First-principles data

crystal & case & method & remark & result \\
\hline
a-Rh$_{80}$B$_{20}$ & melt-quenched & GGA-PBEsol & a learned potential made the glass & typical spacing between each boron atom and the closest other boron atom 3.13 Å; typical separation between each B atom and its closest Rh atom 2.08 Å; typical spacing between each rhodium atom and the closest other rhodium atom 2.58 Å \\
alpha-quartz SiO$_{2}$ & Au interstitial defect, in its lowest form at each charge & HSE & a doubtful state; not checked against measurements & transition level ε(1+/1−) measured from the VBM 4.66 eV; pressure coefficient of ε(+1/-1) − E$_{V}$ 84 meV/GPa; pressure coefficient of E$_{C}$ − ε(+1/-1) 21 meV/GPa \\
monoclinic (P21/c) ZrO2 with In on 12.5% of the cation sites and Ta on 12.5% of the cation sites & stress-free, one quasi-random Zr24In4Ta4O64 cell & r2SCAN+rVV10 & - & effective coordination number of indium 6.5; mean bond length at In sites 2.188 Å; effective coordination number of zirconium 6.7; mean bond length at Zr sites 2.140 Å; effective coordination number of tantalum 6.5; mean bond length at Ta sites 2.042 Å \\
a 4-layer stack of H-MoTe2 in AbA BcB AbA BcB stacking & sites lettered from the bottom, anions in capitals, doped by two symmetric gates, carriers at 300 K, atoms held fixed, steps are vacuum above minus below, each extrapolated to the plane midway between the outermost atoms & rev-vdW-DF2 with spin-orbit coupling & the same calculation in r2SCAN+rVV10 missed its lab check & Δφ (3×10¹³ holes/cm²) -12.5 mV; Δφ (1×10¹³ holes/cm²) -29.6 mV; Δφ (0.3×10¹³ holes/cm²) -48.3 mV; electrostatic potential step without doping -59.2 mV; potential jump when doped with 0.3×10¹³ e⁻/cm² -59.4 mV; potential jump when doped with 1×10¹³ e⁻/cm² -56.5 mV \\
a-In–Ga–Zn–O with cation ratio In:Ga:Zn = 5:1:6 & O atom (bonded to 1 In and 3 Zn; 3.46 Å from the defect) at an O vacancy (charge 0; the missing O was bonded to 2 In and 2 Zn; nearest metals In at 1.4 Å, Zn at 2.2 Å, Zn at 2.6 Å, Zn at 2.6 Å and In at 2.7 Å) & HSE06 on r2SCAN geometries & such values missed their lab check; a learned potential made the glass & ¹⁷O quadrupole coupling constant (C_Q) -1.24 MHz \\
insertion RhCl(PF3)2(g) + SiH2(g) → Rh(SiH2Cl)(PF3)2(g) & - & ωB97M-V//ωB97X-D3(BJ) & this method missed its lab check on transition metals' reaction enthalpies & enthalpy of reaction at 298 K -283.6 kJ mol⁻¹; Gibbs free energy change for the reaction at 100 °C and 1 bar -224.3 kJ mol⁻¹; Gibbs free energy change for the reaction at 200 °C and 1 bar -207.9 kJ mol⁻¹; Gibbs free energy change for the reaction at 300 °C and 1 bar -191.5 kJ mol⁻¹; Gibbs free energy change for the reaction at 400 °C and 1 bar -175.3 kJ mol⁻¹ \\
InGaZnO$_{4}$ quenched into the amorphous state at 270 K ps⁻¹ & O atom (bonded to 1 In and 2 Ga at 1.86 to 2.14 Å), defect-free, quenched sample 2 & r2SCAN with semicore states & such values missed their lab check; a learned potential made the glass & ¹⁷O quadrupole coupling constant (C_Q) 5.23 MHz \\
reaction [Ru(H$_{2}$O)$_{6}$]³⁺ + C$_{4}$H$_{13}$N$_{3}$ ⇌ [Ru(C$_{4}$H$_{13}$N$_{3}$)(H$_{2}$O)$_{3}$]³⁺ + 3 H$_{2}$O in aqueous solution & ligand, in any protonation state: diethylenetriamine & ωB97M-V/C-PCM//B3LYP-D4 with no outer waters & the same calculation in ωB97M-V/SMD missed its lab check & log₁₀ K$_{bind}$ (25 °C) 50.5 \\